amorphous InGaZnO$_4$ cooled from the melt at 3 K/ps, metal atom (of those within 4 Å) whose 1s level changes most at interstitial H (charge +1) by r²SCAN ΔSCF (remark: not checked against measurements; a learned potential made the glass; some sites include a lasting rearrangement of the glass) => dispersion (1 s.d.) of gallium 2p core-level shifts among the 5 such sites occupied by gallium 0.27 eV, dispersion (1 s.d.) of indium 3d core-level shifts among the 15 such sites occupied by indium 0.24 eV